Calculated properties

Within MS0, Er substituting for Al in AlN (Fm-3m) (12.5% Er) (remark: doubtful) is found to have a calculated widest band gap in the vicinity of the Fermi level of 2.118 eV. In the lab, undoped AlN (2H, P63mc) shows a band gap of 6.2 eV (300 K).

Within r2SCAN, neutral Ru on the Ge site (RuGe) in rhombohedral RuCo3Ge3Si (R3) (32-atom simulation cell, with respect to the elemental phases) (remark: doubtful: it includes the strain energy of another functional's geometry) is found to have a formation energy of 1.47 eV.

Within HSE06, the (010) surface of orthorhombic VNb2TaO8 (Imm2) (6.8 Å thick layer) (remark: not the ground state; doubtful: it includes the strain energy of another functional's geometry) is found to have an E_surf of 0.50 J/m².

rhombohedral PtCu3 (R-3m) was studied in r²SCAN+D3(BJ)-ATM, where its N(E) within ~0.2 eV of EF equals 0.336 states/eV per atom.

Sb substituting for Se in NaSe (P63/mmc) (1 in 16) was studied in r2SCAN, where its total magnetic moment per cell equals 1 μB and its highest spin moment of any atom equals 0.280 μB.

Within BLYP, In substituting for Pd in Co3PdN (Pm-3m) (1 in 8) is found to have a N(E) within ~0.4 eV of EF of 1.098 states/eV per atom, a spin polarisation of the electronic states near the Fermi level of -64.13 %, a total magnetic moment per cell of 37.7 μB and a highest spin moment of any atom of 1.530 μB.

Within HSE06, the (11-20) surface of MgAcReO6 (P312) (7.9 Å film) is found to have an ionization energy of 7.30 eV.

The (101) surface of tetragonal Ti3MoCo2 (P4/mmm) (5.7 Å thick layer) was studied in LDA, where its E_vac − EF equals 4.17 eV.